| Compound | Symmetry | measured | Theory | Result |
|---|---|---|---|---|
| ThMnCo4 | P-6m2 | - | r²SCAN | density 9.82 g/cm³; E_hull (compound itself excluded from the hull) 45 meV per atom; cohesive energy 4.75 eV atom⁻¹ |
| SrPtIn | Pnma | - | r²SCAN | density 8.98 g/cm³; E_hull (compound itself excluded from the hull) -16 meV per atom; cohesive energy 4.17 eV atom⁻¹; N(E_F) 0.48 per eV per atom |
| Cu3VTe2S2 | Cmm2 | - | r²SCAN+rVV10 | density 5.32 g/cm³; E_hull (compound itself excluded from the hull) 18 meV per atom; cohesive energy 4.05 eV atom⁻¹ |
| TiVC2 | R-3m | - | r²SCAN | density 5.36 g/cm³; E_hull (compound itself excluded from the hull) 26 meV per atom; N(E_F) 0.40 per eV per atom |
| β-AuSe | - | - | rev-vdW-DF2 | density 9.80 g/cm³; E_hull (compound itself excluded from the hull) -29 meV per atom; N(E_F) 0.12 per eV per atom |
| AgCuAl2Te4 | I-4 | - | r²SCAN+rVV10 | density 5.34 g/cm³; E_hull (compound itself excluded from the hull) 7 meV per atom; cohesive energy 3.49 eV atom⁻¹ |
| CaHgSi2P4 | I-4 | - | r²SCAN | density 3.94 g/cm³; E_hull (compound itself excluded from the hull) 87 meV per atom; cohesive energy 3.57 eV atom⁻¹ |
| NaIn5S8 | R-3m | - | r²SCAN+rVV10 | density 4.43 g/cm³; E_hull (compound itself excluded from the hull) 37 meV per atom; cohesive energy 3.62 eV atom⁻¹ |
| LaHfSbO6 | P312 | - | r²SCAN | density 6.84 g/cm³; E_hull (compound itself excluded from the hull) 37 meV per atom; cohesive energy 6.27 eV atom⁻¹ |
| Cd6FeO8 | I4/mmm | - | r²SCAN | density 7.14 g/cm³; E_hull (compound itself excluded from the hull) 32 meV per atom; cohesive energy 3.51 eV atom⁻¹ |
| SrLa8Co4 | I4/m | - | r²SCAN | density 5.75 g/cm³; E_hull (compound itself excluded from the hull) 86 meV per atom; cohesive energy 3.98 eV atom⁻¹; N(E_F) 0.87 per eV per atom |
| Li3Cr2VO6 | C2/m | - | r²SCAN+U | density 4.26 g/cm³; E_hull (compound itself excluded from the hull) 6 meV per atom |
| Ca2(O2)F2 | C2/m | - | r²SCAN | density 3.18 g/cm³; E_hull (compound itself excluded from the hull) 5 meV per atom; cohesive energy 5.13 eV atom⁻¹ |
| Pd8Au2Al | C2/m | - | r²SCAN | density 12.62 g/cm³; E_hull (compound itself excluded from the hull) 6 meV per atom; cohesive energy 4.22 eV atom⁻¹; N(E_F) 0.85 per eV per atom |
| CaSO3 | Pnma | - | r²SCAN | density 2.88 g/cm³; E_hull (compound itself excluded from the hull) 127 meV per atom; cohesive energy 4.98 eV atom⁻¹ |
| inverse spinel Mg2SnO4 | Imma | Mg2SnO4 (Fd-3m): density = 4.74 g/cm³ | r²SCAN+rVV10 | density 4.80 g/cm³; E_hull (compound itself excluded from the hull) 10 meV per atom; cohesive energy 5.18 eV atom⁻¹ |
| ThCo2Ga3 | P6/mmm | - | r²SCAN | density 9.68 g/cm³; E_hull (compound itself excluded from the hull) 40 meV per atom; cohesive energy 4.38 eV atom⁻¹; N(E_F) 0.43 per eV per atom |
| Ba2Ni3N2 | Aea2 | - | PBEsol | density 6.05 g/cm³; E_hull (compound itself excluded from the hull) 0 meV per atom; N(E_F) 0.75 per eV per atom |
| NiPdSn2 | Pmc21 | - | r²SCAN | density 9.21 g/cm³; E_hull (compound itself excluded from the hull) 42 meV per atom; cohesive energy 4.13 eV atom⁻¹; N(E_F) 0.29 per eV per atom |
| CeTiGe | I4/mmm | - | r²SCAN | density 6.30 g/cm³; E_hull (compound itself excluded from the hull) -29 meV per atom; cohesive energy 4.90 eV atom⁻¹; N(E_F) 0.45 per eV per atom |
| Hf2CuGe4 | Cmcm | - | LDA | density 10.53 g/cm³; E_hull (compound itself excluded from the hull) -8 meV per atom; N(E_F) 0.26 per eV per atom |
| Sr2La2O5 | Cmcm | - | r²SCAN | density 5.62 g/cm³; E_hull (compound itself excluded from the hull) 57 meV per atom; cohesive energy 6.16 eV atom⁻¹ |
| ScMoSi | P-62m | - | PBEsol | density 5.73 g/cm³; E_hull (compound itself excluded from the hull) 139 meV per atom; N(E_F) 0.87 per eV per atom |
| CuBe2GaS4 | I-42m | - | r²SCAN | density 3.53 g/cm³; E_hull (compound itself excluded from the hull) 27 meV per atom; cohesive energy 4.20 eV atom⁻¹ |